Relaxed structures from a DFT study of these cases:
- Si on Ga's site with added H near the interface of Al2SiO5 on GaN(0001)
- Si on Ga's site near the interface of Al2SiO5 on GaN(0001)

They can include metastable forms and reference structures, such as a clean host or a free molecule. Learned potentials proposed many of the starting structures, and made any amorphous part.

A periodic cell (Al30Ga74H5N75O76Si16, charge +2), relaxed in r2SCAN:
276
Lattice="11.4785 0 0 -0.4415 11.47 0 0.5053 -0.5656 23.5528" pbc="T T T"
N 3.587 0.924 0.036
N 0.995 10.135 0.045
N 0.469 1.663 0.068
N 2.695 3.964 0.09
N 8.074 5.552 0.085
N 10.283 7.846 0.071
N 7.238 8.606 0.056
N 9.382 10.869 0.086
Ga 8.459 0.724 0.493
Ga 5.385 1.494 0.491
Ga 7.571 3.732 0.546
Ga 3.635 7.534 0.525
Ga 10.687 3.005 0.644
Ga 4.507 4.513 0.572
Ga 1.418 5.297 0.627
Ga 9.877 6.003 0.606
Ga 6.697 6.826 0.621
Ga 5.849 9.834 0.562
Ga 2.817 10.554 0.586
Ga 2.244 2.193 0.687
Ga 0.588 8.33 0.655
Ga 8.938 9.079 0.726
Ga -0.33 11.379 0.716
N 8.471 0.686 2.485
N 5.395 1.447 2.485
N 7.596 3.74 2.527
N 3.613 7.561 2.536
N 5.846 9.878 2.545
N 2.292 2.192 2.622
N 10.689 2.979 2.599
N 4.508 4.495 2.555
N 1.427 5.294 2.594
N 9.824 6.037 2.577
N 6.724 6.809 2.591
N 0.563 8.33 2.598
N 2.756 10.616 2.561
N -0.346 11.377 2.641
N 8.945 9.097 2.654
Ga 4.942 6.286 3.137
Ga 6.714 0.191 3.158
Ga 3.644 0.923 3.186
Ga 0.528 1.7 3.242
Ga 8.91 2.465 3.165
Ga 5.83 3.229 3.154
Ga 2.75 3.995 3.187
Ga 11.14 4.765 3.207
Ga 8.047 5.524 3.174
Ga 1.886 7.061 3.229
Ga 10.277 7.812 3.222
Ga 7.155 8.59 3.201
Ga 4.075 9.336 3.165
Ga 1.002 10.114 3.228
Ga 9.35 10.899 3.216
N 6.716 0.192 5.134
N 8.921 2.461 5.134
N 5.826 3.24 5.138
N 4.941 6.288 5.111
N 3.629 0.928 5.159
N 0.538 1.695 5.201
N 2.749 3.99 5.17
N 11.138 4.761 5.166
N 8.043 5.526 5.158
N 1.878 7.062 5.2
N 10.274 7.825 5.184
N 7.152 8.584 5.189
N 4.064 9.34 5.156
N 0.984 10.12 5.189
N 9.362 10.889 5.177
Ga 4.51 4.524 5.746
Ga 6.687 6.781 5.729
Ga 11.572 -0.088 5.819
Ga 8.481 0.69 5.784
Ga 5.384 1.461 5.767
Ga 2.311 2.206 5.8
Ga 10.685 2.976 5.776
Ga 7.599 3.73 5.754
Ga 1.425 5.266 5.781
Ga 9.816 6.038 5.77
Ga 3.656 7.554 5.774
Ga 0.559 8.342 5.818
Ga 8.937 9.097 5.767
Ga 5.818 9.883 5.756
Ga 2.749 10.619 5.803
N 8.492 0.681 7.748
N 5.367 1.494 7.728
N 10.69 2.977 7.735
N 7.596 3.73 7.72
N 1.423 5.27 7.736
N 9.803 6.049 7.731
N 5.812 9.886 7.724
N 11.561 -0.1 7.801
N 2.318 2.217 7.783
N 4.53 4.656 7.767
N 6.555 6.744 7.756
N 3.753 7.459 7.793
N 0.587 8.347 7.79
N 8.931 9.074 7.755
N 2.747 10.598 7.782
Ga 7.148 8.589 8.225
Ga 6.706 0.219 8.333
Ga 8.034 5.516 8.303
Ga 3.636 0.92 8.41
Ga 0.521 1.703 8.385
Ga 8.937 2.468 8.37
Ga 5.825 3.27 8.362
Ga 2.738 4.019 8.393
Ga 11.136 4.755 8.353
Si 4.938 6.269 8.373
Ga 1.893 7.031 8.38
Ga 10.287 7.817 8.368
Ga 4.069 9.335 8.412
Ga 9.343 10.868 8.414
Ga 0.986 10.139 8.47
H 5.885 8.285 9.866
N 8.083 5.532 10.229
N 4.93 6.248 10.174
N 6.833 8.503 10.198
N 6.695 0.266 10.26
N 8.948 2.478 10.333
N 5.806 3.293 10.304
N 11.158 4.755 10.303
N 1.89 7.04 10.302
N 10.297 7.824 10.335
N 3.628 0.913 10.383
N 0.49 1.692 10.35
N 2.728 4.007 10.354
N 4.042 9.308 10.375
N 9.281 10.831 10.424
N 0.958 10.173 10.489
Ga 5.381 1.504 10.938
Ga 2.273 2.204 10.886
Ga 7.604 3.77 10.86
Ga 9.834 6.026 10.872
Ga 6.716 6.667 10.907
Ga 0.609 8.322 10.944
Ga 8.423 0.721 10.987
Ga 10.694 3.006 10.989
Ga 4.472 4.502 11.037
Ga 1.417 5.291 10.971
Ga 5.745 10.019 10.968
Ga 11.486 -0.049 11.06
Ga 3.611 7.523 11.082
Ga 9.002 9.048 11.053
Ga 2.776 10.602 11.135
H 8.423 8.472 12.325
O 6.044 10.446 12.636
O 2.228 2.105 12.739
O 7.576 3.825 12.7
O 9.78 5.678 12.706
O 6.785 6.364 12.675
O 1.052 8.168 12.73
O 8.357 1.095 12.84
O 5.454 1.825 12.79
O 3.598 6.996 12.823
O 11.088 0.38 12.898
O 11.094 3.159 12.882
O 4.173 4.173 12.898
O 1.171 5.45 12.854
O 3.318 10.375 12.875
Al 7.109 2.26 13.423
Al 0.618 1.788 13.526
Al 11.128 4.83 13.51
Al 8.183 5.414 13.526
Al 3.86 2.23 13.605
Al 2.169 6.644 13.77
Al 9.513 0.194 13.902
O 8.169 10.08 13.977
Si 0.563 8.803 14.146
Si 6.482 10.095 14.115
Al 6.336 7.043 14.292
O 10.474 8.848 14.271
Si 4.284 4.758 14.446
O 1.328 10.191 14.42
Si 2.877 10.766 14.373
O 3.459 0.865 14.6
O 8.117 7.044 14.579
O 5.926 8.66 14.568
Al 8.861 8.626 14.844
O 8.781 4.474 14.88
O 5.571 5.587 14.852
O 7.115 2.42 15.084
O 4.08 3.244 15.122
O 2.961 5.524 15.083
O 1.145 7.527 15.05
O 6.531 -0.275 15.188
O 0.802 1.744 15.193
O 11.206 5.241 15.275
O 9.738 0.768 15.473
O 3.569 10.271 15.83
Si 9.776 4.751 16.05
Al 0.112 6.75 16.435
O 8.657 9.267 16.393
Al 1.087 0.857 16.588
Si 6.694 2.452 16.586
Al 5.64 -0.359 16.665
O 5.321 1.537 16.835
Al 3.651 2.425 16.774
O 10.122 3.374 16.88
O 0.783 10.606 16.86
Al 9.51 1.365 17.032
O 1.785 3.531 16.995
Al 2.795 5.067 16.983
O 9.702 6.122 16.955
O 6.639 3.907 17.226
O 2.72 0.996 17.294
O 11.161 8.191 17.319
O 1.475 6.204 17.421
Al 2.675 10.649 17.384
O 7.787 1.607 17.528
Al 0.252 3.256 17.74
O 4.039 3.914 17.739
O 3.901 6.622 17.686
O 6.718 6.798 17.719
Si 8.168 9.711 17.82
O 6.552 10.13 17.753
O 11.33 1.402 17.897
Si 0.401 9.439 17.941
O 9.387 -0.271 18.225
Al 8.436 6.736 18.233
O 2.032 9.066 18.174
O 4.229 10.814 18.207
Si 5.331 6.912 18.518
Al 2.43 7.346 18.453
Al 5.59 4.099 18.599
O 8.472 8.45 18.8
O 11.323 4.115 19.197
Al 5.458 10.07 19.219
O 11.252 10.186 19.193
Al 10.766 0.145 19.263
O 8.822 5.31 19.271
O 4.97 8.313 19.275
Al 7.544 1.724 19.39
O 9.169 2.542 19.452
O 5.398 5.601 19.549
O 6.204 2.818 19.637
Si 9.755 4.092 19.676
O 7.104 0.071 19.959
O 2.071 6.966 20.049
O 10.683 0.895 20.912
O 5.353 10.027 21.085
O 1.744 -0.373 21.302
O 7.662 1.964 21.347
O 1.416 2.565 21.31
O 10.109 3.816 21.306
O 2.33 4.724 21.307
O 9.387 7.292 21.306
O 8.047 9.851 21.349
O 4.612 2.605 21.42
O 6.356 7.498 21.353
O 2.929 9.042 21.368
Al 9.435 2.137 21.541
Si 6.241 2.93 21.511
O 6.696 4.474 21.505
Al 5.671 5.874 21.5
O 0.293 6.028 21.478
Si 2.416 6.353 21.493
O 4.052 6.679 21.51
Al 4.61 8.438 21.526
O 0.227 8.65 21.457
Si 6.761 10.8 21.479
Al 0.461 4.23 21.556
Al 7.933 8.135 21.703
Al 0.833 0.99 21.762
Al 3.051 3.202 21.79
Si 1.519 9.591 21.816
Si 10.874 7.315 21.861
H 4.042 0.36 22.568
H 8.542 4.997 22.617
H 9.893 10.222 22.62
N 7.18 -0.346 23.26
N 9.466 1.932 23.44
N 6.317 2.69 23.425
N 2.315 6.52 23.377
N 11.693 4.169 23.516
N 5.476 5.715 23.54
N 4.631 8.739 23.502

A periodic cell (Al30Ga74H5N75O76Si16, charge +2), relaxed in r2SCAN:
276
Lattice="11.4785 0 0 -0.4415 11.47 0 0.5053 -0.5656 23.5528" pbc="T T T"
N 3.583 0.93 0.03
N 0.992 10.138 0.042
N 0.466 1.668 0.06
N 2.693 3.967 0.086
N 8.071 5.558 0.092
N 10.284 7.85 0.076
N 7.235 8.614 0.07
N 9.38 10.873 0.089
Ga 8.457 0.732 0.485
Ga 5.378 1.503 0.488
Ga 7.568 3.734 0.542
Ga 3.632 7.538 0.513
Ga 5.84 9.848 0.545
Ga 10.684 3.008 0.636
Ga 4.503 4.515 0.571
Ga 1.415 5.298 0.622
Ga 9.879 6.003 0.6
Ga 6.693 6.829 0.618
Ga 2.813 10.561 0.573
Ga 2.239 2.198 0.681
Ga 0.591 8.334 0.651
Ga 8.944 9.084 0.722
Ga -0.328 11.385 0.709
N 8.469 0.69 2.481
N 5.388 1.455 2.482
N 7.594 3.743 2.524
N 3.611 7.562 2.531
N 2.29 2.195 2.616
N 10.688 2.979 2.592
N 4.506 4.5 2.555
N 1.427 5.294 2.589
N 9.825 6.035 2.573
N 6.725 6.82 2.616
N 0.565 8.332 2.593
N 5.833 9.891 2.555
N 2.75 10.623 2.552
N -0.348 11.38 2.635
N 8.941 9.098 2.67
Ga 6.712 0.213 3.146
Ga 4.932 6.287 3.141
Ga 7.145 8.612 3.114
Ga 4.052 9.336 3.15
Ga 3.638 0.927 3.187
Ga 0.527 1.703 3.241
Ga 8.912 2.47 3.164
Ga 5.828 3.237 3.154
Ga 2.748 3.996 3.189
Ga 11.144 4.761 3.206
Ga 8.054 5.519 3.174
Ga 1.885 7.057 3.228
Ga 10.287 7.802 3.216
Ga 0.998 10.117 3.225
Ga 9.352 10.912 3.214
N 6.714 0.222 5.121
N 8.928 2.45 5.129
N 5.827 3.251 5.135
N 4.939 6.282 5.112
N 4.024 9.335 5.141
N 3.628 0.926 5.159
N 0.542 1.695 5.196
N 2.749 3.986 5.169
N 11.145 4.751 5.16
N 8.058 5.501 5.152
N 1.892 7.052 5.194
N 10.31 7.801 5.171
N 0.973 10.116 5.182
N 9.371 10.893 5.169
N 7.187 8.543 5.261
Ga 11.582 -0.078 5.833
Ga 8.491 0.687 5.799
Ga 5.37 1.492 5.778
Ga 2.309 2.207 5.812
Ga 10.689 2.971 5.786
Ga 7.608 3.708 5.766
Ga 4.5 4.518 5.764
Ga 1.427 5.26 5.792
Ga 9.829 6.021 5.78
Ga 6.682 6.678 5.761
Ga 3.656 7.542 5.796
Ga 0.588 8.332 5.827
Ga 9.068 9.106 5.786
Ga 5.663 10.019 5.763
Ga 2.715 10.628 5.821
H 7.049 8.79 6.247
N 8.499 0.677 7.743
N 5.372 1.487 7.727
N 10.696 2.97 7.737
N 7.599 3.723 7.719
N 1.428 5.266 7.74
N 9.807 6.037 7.722
N 8.919 9.065 7.741
N 5.828 9.868 7.708
N 11.571 -0.107 7.799
N 2.325 2.211 7.786
N 4.535 4.654 7.774
N 6.559 6.746 7.767
N 3.753 7.451 7.792
N 0.594 8.342 7.782
N 2.76 10.586 7.787
Ga 6.719 0.216 8.347
Ga 8.043 5.508 8.323
Ga 3.642 0.911 8.426
Ga 0.526 1.695 8.403
Ga 8.943 2.464 8.386
Ga 5.83 3.264 8.38
Ga 2.742 4.015 8.41
Ga 11.14 4.749 8.367
Si 4.943 6.271 8.392
Ga 1.89 7.027 8.401
Ga 10.288 7.808 8.377
Ga 7.143 8.576 8.412
Ga 4.084 9.312 8.44
Ga 9.349 10.858 8.438
Ga 0.993 10.129 8.491
N 8.072 5.543 10.232
N 4.942 6.253 10.175
N 6.708 0.226 10.257
N 8.946 2.483 10.338
N 5.812 3.27 10.312
N 11.163 4.749 10.309
N 1.893 7.042 10.316
N 10.309 7.809 10.306
N 7.134 8.568 10.312
N 3.639 0.903 10.389
N 0.502 1.688 10.358
N 2.741 4.006 10.363
N 4.075 9.29 10.376
N 9.307 10.845 10.411
N 0.981 10.163 10.494
Ga 5.403 1.462 10.949
Ga 2.285 2.198 10.895
Ga 7.602 3.786 10.868
Ga 9.833 6.035 10.868
Ga 6.72 6.769 10.87
Ga 5.838 9.894 10.918
Ga 8.436 0.706 10.978
Ga 10.697 2.999 10.995
Ga 4.495 4.501 11.042
Ga 1.422 5.29 10.982
Ga 0.584 8.316 10.958
Ga 8.916 9.013 11.024
Ga 11.487 -0.067 11.065
Ga 3.628 7.519 11.078
Ga 2.812 10.582 11.139
H 8.981 8.605 12.489
O 6.779 6.38 12.64
O 6.032 10.406 12.601
O 2.233 2.096 12.747
O 7.565 3.827 12.706
O 9.776 5.67 12.699
O 8.356 1.087 12.834
O 5.459 1.814 12.795
O 3.588 7 12.824
O 0.996 8.167 12.753
O 11.091 0.371 12.904
O 11.097 3.155 12.886
O 4.174 4.166 12.898
O 1.169 5.447 12.864
O 3.318 10.367 12.888
Al 7.115 2.255 13.422
Al 0.617 1.78 13.527
Al 11.119 4.829 13.51
Al 8.172 5.425 13.514
Al 3.866 2.222 13.607
Al 2.166 6.645 13.778
Al 9.508 0.178 13.894
O 8.144 10.084 14.006
Si 6.455 10.089 14.092
Si 0.559 8.806 14.183
Al 6.32 7.046 14.254
Si 4.286 4.754 14.443
O 10.492 8.844 14.443
O 1.326 10.2 14.432
Si 2.876 10.766 14.38
O 3.466 0.864 14.614
O 8.095 7.034 14.571
O 5.906 8.657 14.566
O 5.574 5.585 14.835
Al 8.834 8.617 14.844
O 8.783 4.477 14.867
O 7.123 2.412 15.086
O 4.085 3.241 15.123
O 2.964 5.517 15.088
O 1.178 7.535 15.074
O 6.486 -0.276 15.161
O 0.799 1.745 15.196
O 11.2 5.255 15.277
O 9.738 0.76 15.465
O 3.557 10.266 15.844
Si 9.767 4.763 16.044
Al 0.106 6.764 16.432
O 8.611 9.209 16.416
Al 1.075 0.85 16.585
Si 6.689 2.45 16.583
Al 5.62 -0.366 16.652
O 5.318 1.535 16.84
Al 3.643 2.419 16.768
O 10.113 3.386 16.882
O 0.768 10.6 16.876
Al 9.504 1.363 17.016
O 1.778 3.528 16.996
Al 2.785 5.063 16.974
O 9.684 6.13 16.952
O 6.634 3.905 17.226
O 2.707 0.994 17.296
O 1.466 6.196 17.423
O 11.16 8.171 17.376
Al 2.661 10.648 17.392
O 7.788 1.613 17.531
Al 0.242 3.261 17.736
O 4.031 3.914 17.736
O 3.894 6.634 17.698
O 6.706 6.803 17.736
Si 8.147 9.703 17.828
O 6.533 10.135 17.754
O 11.313 1.403 17.894
Si 0.393 9.438 17.965
O 9.377 -0.279 18.218
Al 8.429 6.751 18.229
O 2.026 9.07 18.193
O 4.216 10.818 18.214
Al 2.41 7.343 18.45
Si 5.319 6.918 18.53
Al 5.581 4.103 18.593
O 8.445 8.458 18.836
O 11.319 4.11 19.207
Al 5.448 10.08 19.218
O 11.246 10.195 19.213
Al 10.752 0.148 19.255
O 8.821 5.325 19.276
O 4.967 8.316 19.309
Al 7.537 1.728 19.382
O 9.155 2.553 19.473
O 6.201 2.827 19.641
O 5.388 5.6 19.558
Si 9.747 4.104 19.679
O 7.104 0.074 19.955
O 2.07 6.971 20.054
O 10.676 0.9 20.908
O 5.35 10.04 21.091
O 1.747 -0.367 21.305
O 1.412 2.568 21.305
O 10.101 3.829 21.312
O 2.328 4.727 21.304
O 9.384 7.296 21.321
O 7.649 1.955 21.355
O 4.608 2.605 21.422
O 6.357 7.499 21.364
O 2.928 9.045 21.37
O 8.045 9.864 21.367
Al 9.427 2.146 21.526
Si 6.237 2.931 21.504
Al 0.456 4.233 21.541
O 6.697 4.475 21.512
Al 5.672 5.874 21.493
O 0.29 6.032 21.481
Si 2.417 6.354 21.492
O 4.053 6.679 21.518
Al 4.611 8.439 21.5
O 0.224 8.655 21.46
Si 6.757 10.814 21.477
Al 7.932 8.145 21.698
Al 0.826 0.993 21.752
Al 3.046 3.204 21.784
Si 1.518 9.595 21.811
Si 10.874 7.319 21.863
H 4.039 0.369 22.562
H 8.535 5.005 22.623
H 9.889 10.224 22.622
N 7.175 -0.338 23.266
N 9.462 1.937 23.433
N 6.312 2.695 23.427
N 2.314 6.522 23.375
N 11.692 4.171 23.51
N 5.477 5.718 23.546
N 4.628 8.744 23.498

A periodic cell (Al30Ga74H5N75O76Si16, charge +2), relaxed in r2SCAN:
276
Lattice="11.4785 0 0 -0.4415 11.47 0 0.5053 -0.5656 23.5528" pbc="T T T"
N 3.588 0.915 0.036
N 0.997 10.128 0.046
N 0.468 1.656 0.063
N 2.693 3.954 0.083
N 8.075 5.544 0.082
N 10.284 7.84 0.068
N 7.238 8.599 0.051
N 9.383 10.863 0.085
Ga 8.46 0.717 0.49
Ga 5.385 1.485 0.491
Ga 7.57 3.721 0.535
Ga 3.632 7.53 0.515
Ga 10.687 2.998 0.637
Ga 4.504 4.501 0.562
Ga 1.417 5.288 0.62
Ga 9.881 5.997 0.595
Ga 6.696 6.819 0.613
Ga 5.849 9.826 0.558
Ga 2.82 10.544 0.584
Ga 2.243 2.183 0.681
Ga 0.587 8.324 0.653
Ga 8.938 9.073 0.72
Ga -0.328 11.372 0.713
N 8.473 0.675 2.485
N 5.398 1.433 2.488
N 7.596 3.724 2.515
N 4.504 4.476 2.544
N 3.609 7.558 2.53
N 5.849 9.867 2.546
N 2.294 2.18 2.616
N 10.691 2.971 2.593
N 1.429 5.285 2.587
N 9.831 6.032 2.567
N 6.724 6.796 2.592
N 0.563 8.323 2.597
N 8.946 9.09 2.65
N 2.763 10.604 2.563
N -0.343 11.368 2.64
Ga 5.831 3.218 3.147
Ga 8.058 5.503 3.143
Ga 4.927 6.27 3.108
Ga 6.718 0.178 3.161
Ga 3.644 0.912 3.186
Ga 0.529 1.692 3.236
Ga 8.914 2.454 3.158
Ga 2.747 3.982 3.18
Ga 11.144 4.756 3.199
Ga 1.884 7.052 3.224
Ga 10.277 7.807 3.219
Ga 7.159 8.582 3.191
Ga 4.081 9.326 3.17
Ga 1.008 10.106 3.227
Ga 9.354 10.891 3.215
N 6.725 0.171 5.144
N 8.926 2.451 5.128
N 5.826 3.228 5.133
N 8.06 5.495 5.126
N 4.917 6.262 5.081
N 3.633 0.915 5.16
N 0.54 1.69 5.194
N 2.741 3.976 5.163
N 11.141 4.755 5.157
N 1.878 7.054 5.194
N 10.273 7.825 5.184
N 7.156 8.551 5.192
N 4.085 9.327 5.171
N 0.999 10.113 5.188
N 9.368 10.879 5.176
Ga 6.684 6.724 5.606
Ga 7.601 3.712 5.746
Ga 4.497 4.501 5.737
Ga 11.586 -0.094 5.811
Ga 8.492 0.683 5.784
Ga 5.387 1.448 5.761
Ga 2.312 2.193 5.8
Ga 10.689 2.971 5.773
Ga 1.425 5.259 5.78
Ga 9.823 6.034 5.755
Ga 3.653 7.541 5.77
Ga 0.563 8.339 5.816
Ga 8.932 9.091 5.776
Ga 5.844 9.857 5.772
Ga 2.763 10.605 5.815
N 8.507 0.695 7.747
N 5.363 1.501 7.721
N 10.695 2.983 7.732
N 7.589 3.738 7.71
N 1.421 5.271 7.735
N 9.803 6.063 7.708
N 6.461 6.572 7.671
H 6.452 7.591 7.684
N 11.616 -0.079 7.788
N 2.325 2.206 7.781
N 4.488 4.615 7.767
N 3.749 7.448 7.79
N 0.597 8.354 7.78
N 8.989 9.135 7.754
N 5.845 9.89 7.758
N 2.784 10.579 7.795
Ga 6.708 0.282 8.348
Ga 8.064 5.508 8.301
Ga 3.641 0.91 8.424
Ga 0.537 1.719 8.396
Ga 8.941 2.487 8.376
Ga 5.819 3.269 8.369
Ga 2.713 4 8.406
Ga 11.134 4.763 8.354
Si 4.848 6.208 8.39
Ga 1.879 7.034 8.392
Ga 10.303 7.825 8.377
Ga 9.426 10.946 8.435
Ga 4.098 9.309 8.457
Ga 1.014 10.136 8.483
Ga 7.324 9.056 8.582
N 8.065 5.567 10.207
N 4.928 6.253 10.164
N 6.711 0.242 10.263
N 8.942 2.507 10.333
N 5.807 3.284 10.304
N 11.156 4.764 10.3
N 1.889 7.051 10.312
N 10.309 7.823 10.305
N 3.64 0.91 10.393
N 0.501 1.705 10.355
N 2.731 4.014 10.363
N 7.157 8.62 10.383
N 4.08 9.293 10.395
N 9.316 10.871 10.412
N 0.982 10.175 10.493
Ga 6.713 6.786 10.834
Ga 2.284 2.207 10.898
Ga 7.594 3.807 10.857
Ga 9.829 6.049 10.858
Ga 8.441 0.733 10.983
Ga 5.401 1.48 10.953
Ga 10.696 3.016 10.991
Ga 4.485 4.501 11.046
Ga 1.414 5.3 10.981
Ga 0.586 8.327 10.96
Ga 5.808 9.933 10.978
Ga 11.5 -0.046 11.072
Ga 3.617 7.524 11.084
Ga 8.97 9.042 11.078
Ga 2.805 10.592 11.147
H 9.098 8.652 12.535
O 6.781 6.415 12.609
O 6.02 10.494 12.635
O 2.231 2.106 12.749
O 7.554 3.853 12.695
O 9.769 5.687 12.686
O 8.367 1.116 12.837
O 5.461 1.837 12.794
O 3.583 7.004 12.826
O 0.981 8.179 12.754
O 11.093 0.384 12.907
O 11.093 3.169 12.882
O 4.165 4.174 12.896
O 1.162 5.459 12.863
O 3.316 10.357 12.891
Al 7.117 2.28 13.421
Al 0.615 1.796 13.53
Al 11.107 4.844 13.509
Al 8.166 5.447 13.505
Al 3.865 2.231 13.61
Al 2.166 6.644 13.787
Al 9.509 0.194 13.899
O 8.144 10.094 13.998
Si 6.457 10.116 14.111
Al 6.309 7.065 14.227
Si 0.559 8.813 14.191
Si 4.288 4.759 14.443
O 1.325 10.208 14.433
Si 2.877 10.767 14.383
O 5.892 8.675 14.533
O 10.495 8.846 14.474
O 3.471 0.865 14.604
O 8.084 7.051 14.555
O 8.794 4.49 14.846
O 5.582 5.595 14.808
Al 8.831 8.628 14.853
O 7.116 2.425 15.085
O 4.087 3.248 15.123
O 2.97 5.525 15.089
O 1.184 7.541 15.075
O 6.507 -0.27 15.202
O 0.8 1.751 15.197
O 11.2 5.267 15.274
O 9.74 0.764 15.473
O 3.557 10.272 15.847
Si 9.764 4.768 16.038
Al 0.106 6.768 16.434
O 8.583 9.228 16.413
Al 1.065 0.842 16.581
Si 6.68 2.453 16.584
Al 5.618 -0.355 16.677
O 5.306 1.543 16.841
Al 3.627 2.429 16.774
O 10.113 3.388 16.865
O 9.674 6.133 16.946
O 0.763 10.594 16.874
Al 9.496 1.364 17.026
O 1.787 3.53 16.986
Al 2.791 5.072 16.982
O 6.63 3.909 17.223
O 2.698 0.993 17.29
O 1.465 6.2 17.422
O 11.152 8.172 17.377
Al 2.655 10.65 17.396
O 7.775 1.607 17.526
Al 0.244 3.259 17.719
O 4.03 3.917 17.742
O 3.892 6.629 17.693
O 6.704 6.802 17.736
Si 8.137 9.705 17.838
O 6.523 10.135 17.773
O 11.311 1.403 17.888
Si 0.388 9.437 17.968
O 9.37 -0.277 18.224
Al 8.425 6.743 18.234
O 2.022 9.07 18.194
O 4.206 10.824 18.226
Si 5.317 6.915 18.531
Al 2.414 7.345 18.454
Al 5.582 4.101 18.597
O 8.447 8.453 18.83
O 11.32 4.108 19.186
Al 5.434 10.076 19.231
O 11.242 10.197 19.212
Al 10.748 0.151 19.258
O 8.82 5.311 19.269
O 4.953 8.313 19.3
Al 7.54 1.724 19.386
O 9.165 2.54 19.445
O 6.203 2.821 19.637
O 5.385 5.597 19.557
Si 9.752 4.09 19.666
O 7.096 0.075 19.967
O 2.07 6.962 20.053
O 10.679 0.895 20.91
O 5.349 10.028 21.095
O 1.749 -0.377 21.307
O 7.663 1.967 21.346
O 1.413 2.558 21.303
O 10.108 3.814 21.298
O 2.329 4.717 21.304
O 9.388 7.287 21.306
O 4.61 2.597 21.417
O 6.355 7.491 21.352
O 2.93 9.037 21.37
O 8.045 9.852 21.354
Al 9.435 2.136 21.535
Si 6.239 2.925 21.504
Al 0.459 4.223 21.546
O 6.693 4.47 21.509
Al 5.668 5.868 21.497
O 0.292 6.021 21.477
Si 2.415 6.345 21.493
O 4.05 6.672 21.517
Al 4.611 8.43 21.513
O 0.229 8.646 21.457
Si 6.759 10.8 21.482
Al 7.933 8.133 21.692
Al 0.83 0.983 21.755
Al 3.048 3.193 21.782
Si 1.52 9.586 21.816
Si 10.875 7.31 21.857
H 4.045 0.349 22.567
H 8.541 4.991 22.614
H 9.894 10.217 22.618
N 7.181 -0.351 23.264
N 9.467 1.924 23.435
N 6.314 2.679 23.421
N 2.312 6.513 23.376
N 11.693 4.161 23.508
N 5.474 5.707 23.543
N 4.633 8.732 23.498
